Q: What does PBEsol ΔSCF on r2SCAN+rVV10 geometries give for an N atom (bonded to 2 C and Hf; one of 2 alike) of intact adsorbed Hf(NMe2)4 on pristine (-111) facet of m-HfO2 (coverage 0.76 per nm²) (remark: its lab check passed, but had no case like this)?
A: The core-level N 1s binding energy (from the vacuum level of the adsorbate-free surface, calibrated to one measured line) is 402.58 eV.

Q: What does PBEsol ΔSCF on r2SCAN+rVV10 geometries give for a surface N atom (bonded to H and Si, and to Hf of the adsorbate; accepting an H bond from N; 0.1 Å above the adsorbate-free surface's top heavy atom) beside the adsorbed product of the step N-Hf(NH2)(NMe2)2* + NH3 → N-Hf(NH2)2(NMe2)* + HNMe2 (earlier: Hf(NMe2)4 binds at N-H and loses NMe2 as HNMe2, then NH3 replaces the grafted group's NMe2 with NH2, releasing HNMe2) on β-Si3N4(0001) (6.0 NH2/nm², 6.0 NH/nm²) (coverage 0.67 per nm²) (remark: its lab check passed, but had no case like this; the product may have lower forms)?
A: The core-level N 1s binding energy (from the vacuum level of the adsorbate-free surface, calibrated to one measured line) is 400.34 eV and the core-level N 1s binding-energy shift (relative to the substrate's own line) is -0.21 eV.

Q: What does PBEsol ΔSCF on r2SCAN+rVV10 geometries give for an N atom (in C4H12NSi; bonded to 2 C and Si; accepting an H bond from O) of reacted SiH2(NEt2)2 (split into C4H12NSi (on O) and C4H10N (on Si)) on dehydrated amorphous SiO2 with strained, exposed Si sites and 1.4 free OH/nm² (coverage 0.69 per nm²) (remark: its lab check passed, but had no case like this; one small patch, and a learned potential made the glass; the surface is metastable, as it has a lower form; other products may be lower)?
A: The core-level N 1s binding energy (from the vacuum level of the adsorbate-free surface, calibrated to one measured line) is 404.35 eV.

Task: estimate the r2SCAN ΔSCF on r2SCAN+rVV10 geometries result for an N atom (bonded to 2 C and Ti; one of 2 alike) of intact adsorbed Ti(NMe2)4 on Ru(0001), with a quarter layer of O in hcp hollows (2×2) (coverage 0.99 per nm²) (remark: its lab check passed, but had no case like this).
Answer: core-level N 1s binding energy (from the Fermi level, calibrated to one measured line) 398.12 eV

Task: estimate the r2SCAN ΔSCF on r2SCAN+rVV10 geometries result for a surface N atom (bonded to H and Al, and to Hf of the adsorbate; 0.1 Å above the adsorbate-free surface's top heavy atom) beside the adsorbed product of the step N-H* + N-Hf(NH2)3* → (N)2Hf(NH2)2* + NH3 (earlier: HfCl4 binds at N-H and loses Cl as HCl, then NH3 replaces the grafted group's Cl with NH2, releasing HCl (three times)) on AlN(10-10) with coadsorbed NH2 and H, one on each first-layer Al and N atom, respectively (coverage 1.08 per nm²) (remark: its lab check passed, but had no case like this; the product may have lower forms).
Answer: core-level N 1s binding energy (from the vacuum level of the adsorbate-free surface, calibrated to one measured line) 400.71 eV, core-level N 1s binding-energy shift (relative to the substrate's own line) -0.16 eV, initial-state part of the N 1s shift (relative to the substrate's own line) -0.42 eV and final-state (screening) part of the N 1s shift (relative to the substrate's own line) 0.26 eV

Task: estimate the r2SCAN ΔSCF on r2SCAN+rVV10 geometries result for an N atom (in C6H18N3Ti; bonded to 2 C and Ti, and to Zn of the surface; one of 2 alike) of reacted Ti(NMe2)4 (split into C6H18N3Ti (on O and Zn) and C2H6N (on Ga)) on bare a-InGaZnO4 surface (coverage 0.86 per nm²) (remark: its lab check passed, but had no case like this; one small patch, and a learned potential made the glass; other products may be lower).
Answer: core-level N 1s binding energy (from the vacuum level of the adsorbate-free surface, calibrated to one measured line) 404.69 eV